crystal & space group & system & method & remark & result \\
\hline
gas-phase dissociative ionization e⁻ + CuCp(NH3) → CuCp + NH3⁺ + 2 e⁻ & - & - & PBE0-D3(BJ)//ωB97X-D3(BJ) & not checked against measurements & thermochemical onset at 0 K 11.48 eV \\
α-quartz silicon dioxide & - & C-Mg pair (C(O)–Mg(Si)), net charge 0, spin quantum number 1, approx. C1 local symmetry & r2SCAN on HSE06 geometries & the ground state is unsure & total spin population on the C atoms 1.57 electrons; total spin population on the Mg atoms 0.01 electrons; total spin population on the O atoms 0.32 electrons; total spin population on the Si atoms 0.10 electrons \\
the aqueous cleavage of the Si-O bond of Si(OSiH3)F2-OSiH3 (a cluster model of SiO2) by H2SO4 & - & 3 further explicit waters, etchant at 1 mol/L, its parts already together, associative path & LC-ωPBE-D3(BJ)/SMD//B3LYP-D4 & this method missed its lab check & G_rel of the reactant complex (RC) at 25 °C, with the infinitely separated reactants set to zero 35.5 kJ/mol; ΔG of TS1 for Si-O bond formation at 25 °C with respect to the separate reactants 59.5 kJ/mol; Gibbs free energy at 25 °C of adduct intermediate Int1 referenced to the infinitely separated reactants 54.7 kJ/mol; second-intermediate free energy referenced to the free reactants (adduct, 25 °C) 70.7 kJ/mol; relative Gibbs energy of the post-reaction complex (25 °C, separated reactants as zero) 56.0 kJ/mol \\
amorphous oxide with a metal composition of In:Ga:Zn = 3:2:1 & - & O atom (bonded to 3 In; 2.86 Å from the defect) at an O vacancy holding one H (charge -1; as H on metal; the missing O was bonded to 3 In and 1 Ga; nearest metals Ga at 1.6 Å, In at 1.7 Å, In at 2.3 Å, In at 2.5 Å and Ga at 3.7 Å) & HSE06 on r2SCAN geometries & such values missed their lab check; a learned potential made the glass; it may ionize in a larger cell; metals trap two of the electrons, and in HSE06 such forms are almost never as stable as charge +1 & ¹⁷O C_Q 6.02 MHz \\
amorphous InGaZnO4 & - & O atom (neighbours Ga at 1.86 Å (which has 4 O), Zn at 1.93 Å (4 O), In at 2.11 Å (5 O)), defect-free, quenched sample 8, 1 eV broadening, energy scale calibrated to ZnO's measured peak & r2SCAN with half a core hole & such values missed their lab check; a learned potential made the glass & E_onset (O K-edge, σ = 0.25 Mb) 531.44 eV; O K-edge XAS centroid (528–548 eV) 539.15 eV; location of the 1st of 3 maxima in the O K-edge absorption cross-section 533.1 eV; energy of the 2nd of 3 peaks in the O K-edge XANES 536.3 eV; energy of the 3rd of 3 absorption maxima at the oxygen K edge 545.5 eV \\
Al₃Sc (scandium trialuminide) & Pm3̄m, No. 221 & V_Al–F complex, relative to the vacancy-free host, F adjacent to 1 Al and 2 Sc, HF as F source and H₂ as by-product, pure Al as reservoir for the removed Al & PBEsol on rescaled r2SCAN geometries & not checked against measurements & solution energy without ZPE correction 1.32 eV; E_sol incl. r2SCAN ZPE 1.25 eV \\
polar orthorhombic (Pca21) HfO2 with Si on 6.25% of the cation sites & - & (001) film at -1% biaxial strain, one quasi-random Hf30Si2O64 cell, single domain, axis 1 the long one and 3 along the polarization as counted from fluorite & DFT-LDA & not checked against measurements & d33,eff of a clamped film along the film normal -3.86 pm/V \\
gas-phase reaction H2O + Si(CH3)(OSiH3)3 → CH4 + Si(OH)(OSiH3)3 & - & second reactant: a molecular model of a methyl; surface modeled: a low-k organosilicate & ωB97M-V//ωB97X-D3(BJ) & not checked against measurements & ΔH‡ (298 K, singlet path, vs. separated reactants) 169.2 kJ/mol \\
bare Au(111) surface & - & ordered monolayer of the alkyne C10H18 (R-C≡CH → RCC* + ½ H2, R = octyl), 5.49 molecules/nm², 2 per cell & optB88-vdW on rev-vdW-DF2 geometries & this kind of calculation missed its lab check; such changes were mostly too negative; noisy by about 0.05 eV; without the herringbone reconstruction & work function change upon coating -2.22 eV \\
heavily B-doped Si₃Ge (P-4m2) with 2.08% substitution on the Si sublattice (7.5×10²⁰ cm⁻³) & - & ordered alloy, periodic array of neutral dopants, site beside 4 Si, at the undoped r2SCAN lattice, site symmetry -42m, no spin-orbit coupling & LAK on r2SCAN geometries & the same calculation in HSE06 missed its lab check; another form is close in energy, and other methods may prefer it & calculated band gap change of the undoped host at the same hole concentration in a jellium background 0.015 eV; optical mass of the pristine host at the same hole density with compensating jellium 0.360 m₀; bare plasma energy of the undoped host with the same number of holes in jellium 1.70 eV \\
Sc-Ni-Sn compound ScNi₄Sn & F4̄3m, No. 216 & r²SCAN geometry & LAK & - & ballistic-limit conductance per cross-sectional area, current crossing the (001) plane 0.492 ×10¹⁵ S/m²; ballistic-limit conductance per cross-sectional area, current crossing the (110) plane 0.523 ×10¹⁵ S/m²; ballistic-limit conductance per cross-sectional area, current crossing the (111) plane 0.535 ×10¹⁵ S/m² \\
H/Si(111) (1 ML, one H on each top Si) & - & F atom (bonded to Si of the surface; accepting an H bond from F) of reacted XeF2 (split into Xe (with no bond to the surface), F (on Si) and HF (with H from the slab, with no bond to the surface)), coverage = 0.87/nm2 & r2SCAN ΔSCF on r2SCAN+rVV10 geometries & not checked against measurements; other products may be lower & F 1s core-level shift with respect to Xe-bound F in gaseous XeF₂ -0.63 eV; initial-state part of BE(F 1s) − BE(1s of Xe-bonded F in XeF₂ gas) 0.67 eV; core-hole screening part of the F 1s CLS relative to F bonded to Xe in an isolated XeF₂ molecule -1.30 eV \\
β-silicon nitride & - & Mg-vacancy pair (Mg(Si)–V(N)), charge -2, spin 1/2, on the N site with 3 Si at a mean 1.73 Å, about Cs symmetry, nucleus: N with 3 Si at 1.72 to 1.78 Å, 1.78 Å from the atom with the most spin, mean of 2 alike & hybrid DFT (HSE06) & - & atomic p spin population ρp (PAW sphere) 0.024 electrons \\
Zn and Zr co-doped wurtzite AlN (16.7% and 16.7% of cation sites, respectively) & - & (0001) film, +2% biaxial strain, one Al₃₂Zn₈Zr₈N₄₈ SQS & DFT-LDA & not checked against measurements & open-circuit LA velocity along c, vL^D 8.02 km/s \\
reaction MoCp(CO)* → Mo(Cp)* + CO* on Mo(110) & - & - & RPBE//rev-vdW-DF2 & close to its periodic image, so may depend on the cell's size; the top lies below the separated reactants or products & barrier height from the adsorbed reactant to the transition state 0.37 eV \\
Si-H bond breaking by aqueous OH⁻ etchant on silicon (SiH(SiH₃)₂-H cluster model) & - & 1 M etchant, 2 more waters treated explicitly, associative channel & PBE0-D3(BJ)/SMD//B3LYP-D4 & this method missed its lab check; rough, as its top isn't a saddle & overall free-energy barrier ΔG‡ (25 °C, largest climb from the reactants or any earlier minimum) 64.5 kJ/mol; lg(k/s⁻¹) per bond from Eyring theory at 25 °C and c(etchant) = 1 mol/L 1.5 \\
Ca-Au-In compound CaAuIn₂ & Cmcm, No. 63 & after r2SCAN structural relaxation, unit cell with a < c < b & PBEsol + Boltzmann transport with a constant mean free path & not checked against measurements & transverse orbital magnetoresistance Δρ/ρ at Bλ = 100 T nm (averaged over three axes) 2.0 %; transverse orbital magnetoresistance Δρ/ρ at Bλ = 1000 T nm (averaged over three axes) 39 %; orbital Δρ∥/ρ0 averaged over three axes at Bℓ = 100 T·nm 0.82 %; orbital Δρ∥/ρ0 averaged over three axes at Bℓ = 1000 T·nm 14 % \\
reaction Rh(EtCp)(chd)(g) → Rh(s) + 35/4 C(s) + 17/4 CH4(g) & - & chd: 1,3-cyclohexadiene & rev-vdW-DF2 & this method missed its lab check, putting depositions too far uphill & reaction energy (electronic) -5.10 eV; ΔG at 200 °C with each gas at 1 bar -7.24 eV; ΔG at 300 °C with each gas at 1 bar -7.64 eV; ΔG at 400 °C with each gas at 1 bar -8.02 eV \\
AlN(10-10), with one OH on each top Al and one H on each top N & - & Si atom (in C3H9Si; bonded to 3 C, and to O of the surface) of the adsorbed product of the step O-H* + SiMe3(NMe2) → O-SiMe3* + HNMe2, coverage 1.08 per nm² & HSE06 ΔSCF on r2SCAN+rVV10 geometries & not checked against measurements; the surface is metastable, as it has a lower form; the product may have lower forms & Si 2p3/2 XPS chemical shift vs. Si bonded to N and 3 C in gas-phase DMATMS -0.38 eV \\
hydroxyl-covered monoclinic HfO₂(1̄11) with OH densities of 2.3 nm⁻² (terminal) and 2.3 nm⁻² (bridging) & - & O atom (bonded to C and Hf; accepting an H bond from O) of intact adsorbed Hf(OMe)4, coverage = 0.76/nm2 & r2SCAN ΔSCF on r2SCAN+rVV10 geometries & its lab check passed, but had no case like this; a bond of the surface opens & EB(O 1s) (adsorbate-free surface E_vac = 0, calibrated to one experimental line) 536.01 eV; O 1s BE shift from the substrate signal 0.81 eV; O 1s initial-state shift vs. the substrate line -0.08 eV; final-state contribution to the O 1s core-level shift relative to the substrate peak 0.89 eV \\
the gas-phase dissociation Ir(NH2)2⁻ → Ir(NH2) + NH2⁻ & - & - & ωB97M-V//ωB97X-D3(BJ) & not checked against measurements & 0 K dissociation energy 4.00 eV \\
the gas-phase reaction H2O + SiH(OSiH3)3 → H2 + Si(OH)(OSiH3)3 & - & second reactant: a molecular model of a hydride; surface modeled: silica & transition-state theory with Eckart tunneling on PW6B95-D3(BJ)//ωB97X-D3(BJ) & not checked against measurements & log10 of the bimolecular rate constant in cm³/(molecule·s) at 100 °C (high-pressure limit) -32.9; log10 of the bimolecular rate constant in cm³/(molecule·s) at 200 °C (high-pressure limit) -28.9; log10 of the bimolecular rate constant in cm³/(molecule·s) at 300 °C (high-pressure limit) -26.2; log10 of the bimolecular rate constant in cm³/(molecule·s) at 400 °C (high-pressure limit) -24.3 \\
gaseous Si(OH)2(OMe)2 & - & name: dihydroxydimethoxysilane & binary-encounter-Bethe (BEB) theory on Hartree-Fock orbitals with an ωB97M-V threshold & not checked against measurements & total EI cross section (100 eV) 13.9 Å²; total EI cross section (200 eV) 11.7 Å²; total EI cross section (500 eV) 7.22 Å²; total EI cross section (1000 eV) 4.46 Å² \\
bare Co(0001) & - & etch step CHF3(g) → CHF2 (on 2 Co) + F (on 3 Co) (CHF3 breaking its C-F bond), 0.84 nm² cell & r2SCAN+rVV10 & - & zero-point correction to the activation barrier from the adsorbed state -0.11 eV; ΔZPE‡ (separated reactants → TS) -0.10 eV; ZPVE correction to the adsorption energy before reaction 0.01 eV; ZPE(product) − ZPE(separated reactants) -0.07 eV \\